First-principles data

tetragonal F2 O1 Se2 Sr2 Zn2 (I4/mmm, tetragonal) by DFT (r2SCAN) => low-frequency dielectric constant 23.2
LuBrI2 (P21/m), +0.75% biaxial strain in the (010) plane by HSE06+D3(BJ) => calculated smallest direct gap 3.393 eV, strain energy per atom 0.318 meV per atom, mean biaxial stress (tension positive) 0.198 GPa
monoclinic Li1 O8 Ta3 (Cm, monoclinic) by SevenNet-0 (machine-learned potential) => arithmetic mean of the Voigt and Reuss shear moduli 45.87 GPa, Hill-averaged Young's modulus 120.7 GPa, Γ-point frequency of the computational cell's topmost phonon branch 916.0 cm⁻¹, Poisson's ratio (Voigt–Reuss–Hill average) 0.315, v_L (polycrystal) 4.996 km s⁻¹, speed of sound (shear waves, polycrystal) 2.596 km s⁻¹
Ti4Al (I4/m) by optB88-vdW => mean atomic volume 16.7 Å3/atom
orthorhombic ordered ZrTa₀.₅Nb₀.₅Ge (Immm, orthorhombic), +3% biaxial strain in the (001) plane by DFT (r2SCAN) => D(E) averaged from about 0.2 eV below to about 0.2 eV above E_F 0.480 states/eV per atom, strain energy per atom 31.12 meV per atom, mean biaxial stress (tension positive) 8.341 GPa
rhombohedral WS₂, at 3 GPa by HSE06+D3(BJ) => calculated energy gap 1.34 eV [lab value: WS2 (3R, R3m) at ambient pressure: optical gap 2.07 eV]
YSc3In2N6 (P2/m) by SevenNet-0+D3(BJ) (machine-learned potential) => compression modulus 188 GPa
orthorhombic Ag1 H1 Se1 (Aem2, orthorhombic), +1% biaxial strain in the (100) plane by rVV10 => mean atomic volume 20.9 Å3/atom
monoclinic ordered Ga₂Se₂.₅S₀.₅ (Cm, monoclinic) by DFT (PBEsol) (remark: doubtful) => ε_∞ (isotropic average) 6.690, isotropically averaged refractive index n(λ → ∞) 2.587
tetragonal Cd1 Se4 Sn1 Zn1 (I4̄, tetragonal) by r2SCAN0 => mean atomic volume 27.2 Å3/atom
orthorhombic Zn1 Zr3 (Pmmm, orthorhombic) by DFT (r2SCAN) => D(E) averaged from about 0.2 eV below to about 0.2 eV above E_F 1.045 states/eV per atom, directionally averaged bare plasma frequency 4.078 eV, bulk resistivity × MFP, directional mean 11.64 10⁻¹⁶ Ω m²
monoclinic Co3 Cs2 K1 Se6 (C2/m, monoclinic), -2.4% biaxial strain in the (100) plane by hybrid DFT (HSE06) => mean atomic volume 22.3 Å3/atom